Calculated properties

Compound	Symmetry	Case	Theory	Remark	Result
trigonal Ir$_2$CoAl$_3$	P-3m1, no. 164	-	GGA-PBEsol	-	calculated band gap 0.00 eV
rhombohedral Al$_4$BSb$_5$	R3m, no. 160	-	rev-vdW-DF2	-	volume 28.0 Å³/atom
orthorhombic CrCo$_2$	Fmmm, no. 69	-	r2SCAN meta-GGA	-	volume 10.4 Å³/atom
Mg4ZnSe5	R3m	-	r2SCAN meta-GGA	-	electron effective mass 0.20 m_e
tetragonal NiAu$_4$Cu	P4/mmm, no. 123	-	EAM (force field)	-	bulk modulus 150 GPa
monoclinic strontium pyrovanadate (Sr$_2$V$_2$O$_7$)	C2/m, no. 12	-	r2SCAN meta-GGA	-	density 3.573 g/cm³; mean distance to the nearest neighbour 1.843 Å; lattice constant a 7.606 Å; lattice constant b 9.710 Å; lattice constant c 4.994 Å; β of the conventional cell 101.3 °
rhombohedral Ti$_3$Cr$_2$	R-3m, no. 166	in the Ti$_3$Mo$_2$ lattice	SevenNet-0 (machine-learned potential)	-	lowest optical phonon at the zone centre (negative if imaginary) 69.18 cm⁻¹
hexagonal SrPtAs	P6$_3$/mmc, no. 194	-	rSCAN	-	formation energy -1.13 eV/atom
orthorhombic CaCu	Cmcm, no. 63	in the CaAu lattice	r2SCAN meta-GGA	-	density of states within about 0.2 eV of the Fermi level 0.519 states/eV per atom; mean Fermi velocity 5.869 10⁵ m/s
InTe	Fm-3m	-2% uniaxial strain along [111]	HSE06 hybrid DFT	without LO-TO splitting	highest zone-center phonon 83 cm-1
cubic BaSrCrTaO$_6$	F-43m, no. 216	P = 2 GPa	AM05	not the ground state	magnetic moment 0.30 μB/atom
tetragonal LaTiNiAs$_2$	I-4m2, no. 119	-	GGA-PBEsol	-	formation energy -0.97 eV/atom